Calculations on AlN (hexagonal, P63mc) with 6.25% O occupancy on the N site (3.0×10²¹ cm⁻³) (periodic array of neutral dopants, at the undoped r2SCAN lattice, no spin-orbit coupling) with LAK on r²SCAN geometries (remark: not checked against measurements) yield a shift on doping of the lowest level into which the conduction band edge splits of -0.770 eV, a spectral weight of the lowest level into which the conduction band edge splits of 70 %, a shift on doping of the second-lowest level into which the conduction band edge splits of 0.500 eV and a spectral weight of the second-lowest level into which the conduction band edge splits of 26 %.

With r2SCAN meta-GGA, we obtain for a Ga atom (with a share of the trapped electrons; neighbours O at 1.85, 1.88 and 1.88 Å; nearest metal In at 2.54 Å; 2.83 Å from the defect) at an O vacancy holding one H (charge -1; as H on metal; the missing O was bonded to 3 In and 1 Ga; nearest metals Ga at 1.8 Å, In at 2.2 Å, In at 2.4 Å, In at 2.7 Å and Ga at 2.8 Å) in a-In-Ga-O (cation ratio In:Ga = 1:2) (remark: not checked against measurements; a learned potential made the glass; metals trap two of the electrons, and in HSE06 such forms are almost never as stable as charge +1; includes a lasting rearrangement of the glass; without the cell's charged background, about 0.2 eV higher per unit of positive charge; with the core hole its sign may differ) an initial-state Ga 1s binding-energy shift (relative to its element's mean in the defect-free film) of -0.24 eV and an initial-state Ga 1s binding-energy shift (relative to the same atom without the defect) of -0.14 eV.

With rev-vdW-DF2, we obtain for the reaction Rh(cyclo[CCH2CH2CHCHCH2CH2CH])(EtCp)* → Rh(EtCp)* + cyclo[CCH2CH2CHCHCH2CH2CH]* on Rh(100) (remark: this method puts whole depositions too far uphill; an adsorbate's ring lies on the surface, and has nearly left its metal) a reaction energy (each species adsorbed separately) of -0.13 eV.

With DD-PBE0 on HSE06 geometries, we obtain for Al at the Si position paired with Li at an interstitial site in alpha-quartz silicon(IV) oxide (P3$_2$21) (charge -1, spin 1/2, about C1 symmetry) (remark: this charge is never the stable one) a net spin on all the Al atoms of 0.00 electrons, a net spin on all the Li atoms of 0.01 electrons, a net spin on all the O atoms of 0.46 electrons and a net spin on all the Si atoms of 0.53 electrons.

With r²SCAN+rVV10, we obtain for Pca2₁ ZrO$_2$ with 6.25% Sr on cation sites, compensated by vacancies on 3.12% of O sites (clamped to the polar phase's (001) plane at +2% biaxial strain, in its own lowest orientation, one quasi-random Zr30Sr2O62 cell) an effective coordination number of Sr of 6.2, a mean bond length of Sr of 2.467 Å, an effective coordination number of Zr of 6.4, a mean bond length of Zr of 2.144 Å, an effective coordination number of O of 3.2 and a mean bond length of O of 2.147 Å.

Calculations on an O atom (bonded to 4 Zn; 3.48 Å from the defect) at an O vacancy (charge +2; the missing O was bonded to 1 Ga and 3 Zn; nearest metals Ga at 2.1 Å, Zn at 2.3 Å, Zn at 2.4 Å, Zn at 2.5 Å and Zn at 3.2 Å) in a-Ga-Zn-O (cation ratio Ga:Zn = 1:2) with r2SCAN meta-GGA (remark: not checked against measurements; a learned potential made the glass; without the cell's charged background, about 0.2 eV higher per unit of positive charge; with the core hole its sign may differ) yield an initial-state O 1s binding-energy shift (relative to its element's mean in the defect-free film) of 0.19 eV and an initial-state O 1s binding-energy shift (relative to the same atom without the defect) of 0.28 eV.

Calculations on an O vacancy with one extra N atom near the interface between (001)-oriented bixbyite In$_2$O$_3$ and an amorphous Al$_2$O$_3$ overlayer (2.4 Å into the bixbyite In2O3 from interface 1) with HSE06 hybrid DFT (remark: one site in one model; the defect moves or rebonds away from this site; includes a wider rearrangement of the stack; an unsure charge correction; this method missed its lab check) yield a transition level above valence band of bixbyite In2O3 (+4/0) of 1.84 eV.

Calculations on SiH$_2$Cl$_2$* → SiHCl$_2$* + H* over Si-terminated TaSi$_2$(10$\bar{1}$2) in the presence of 3.9 N(CH$_3$)$_2$ per nm² (1.53 nm² cell) with r²SCAN+rVV10//rev-vdW-DF2 (remark: the same calculation in rev-vdW-DF2 missed its lab check on clean surfaces' barriers; an adsorbed state may be short-lived; it may split as it lands; the layer rearranges into a higher form than its reference, and a lower one may exist; getting through the layer probably has a higher barrier) yield an activation barrier from the adsorbed reactant of 0.23 eV.

Calculations on diffusion of the O self-interstitial along the (-101) twin boundary in monoclinic HfO2 (charge -2) with DD-PBE0 (remark: the same calculation in r2SCAN missed its lab check; no finite-size charge correction) yield a migration barrier (along [-10-1]) of 1.11 eV.

Calculations on the HfI$_4$/cubic TaN(100) adsorption system (bare surface, distorted) (coverage 0.65 per nm², intact) with r²SCAN+rVV10 (remark: distant slab atoms move, so it may depend on the cell's size; the thin slab distorts; the surface is metastable, as it has a lower form) yield a shortest bond from adsorbate I to surface Ta of 2.88 Å, a shortest bond from adsorbate Hf to surface N of 2.08 Å and a largest change in Hf-I bond length on adsorption of 0.222 Å.

Calculations on C on Sb's site at the Al core of the 30° Shockley partial in AlSb (F-43m) (Burgers vector 1/6⟨112⟩, line along ⟨110⟩, glide plane (111), core structure: glide set, with its core atoms paired along the line, one defect per 17.5 Å of line) with r2SCAN meta-GGA (remark: not checked against measurements; includes the potential of a charged line, which depends on the cell) yield a transition level above the bulk valence band (+1/-1, at the core) of 0.50 eV.

Calculations on one Ar atom in amorphous InGaZnO4 (at one cell's bottleneck, in a ring of 3 Ga, 1 In, 1 Zn and 5 O atoms, centred 1.09 Å from the nearest atom of the undisturbed glass, closest contact Ar to O 2.53 Å) with r²SCAN+rVV10 (remark: not checked against measurements; a learned potential made the glass; bonds of the glass change; a lower path may be missing; the top is approximate, as no saddle converged) yield a barrier to permeation (highest point of the easiest path through the glass, relative to the free gas) of 4.00 eV, a barrier to diffusion (highest point of the easiest path through the glass, relative to the lowest site) of 2.71 eV and a zero-point correction to the barrier to permeation of 0.03 eV.

Calculations on O2 adsorbed on bare InAs(110) (coverage 0.64 per nm², intact) with r²SCAN+rVV10 (remark: a bond of the surface opens) yield a net Bader charge on the adsorbate of -1.34 e, a vacuum level shift on adsorption of 0.03 eV and a magnitude of the adsorbate's Hirshfeld spin moment of 0.00 μB.

With PBEsol on HSE06 geometries, we obtain for N on O's site next to S on O's site in wurtzite ZnO (P63mc) (charge 0, spin 1/2, about Cs symmetry, nucleus: Zn with 3 O at 1.96 to 1.99 Å and 1 N at 1.97 Å, 1.97 Å from the atom with the most spin, mean of 2 alike) a quadrupole coupling eQVzz/h of ⁶⁷Zn of 6.58 MHz and a net spin on the atom (in its Voronoi cell) of 0.035 electrons.

Calculations on hydrogen interstitial defect in amorphous In-Si-Zn oxide of metal composition In:Si:Zn = 3:1:2 (145-atom sample no. 6, Fermi level at the conduction band minimum, against ½H2) with DD-PBE0 (remark: a learned potential made the glass; the activation energy is too high, to judge by measurements on In-Ga-Zn oxides) yield a lowest formation energy plus long-range migration barrier (charge +1) of 0.72 eV.

With DFT (PBEsol), we obtain for polar orthorhombic (Pca21) HfO$_2$ with Al on 6.25% of the cation sites and Mo on 3.12% of the cation sites (stress-free, one quasi-random Hf29Al2MoO64 cell) (remark: not checked against measurements) a lattice constant a of 5.235 Å, a lattice constant b of 4.985 Å and a lattice constant c of 5.023 Å.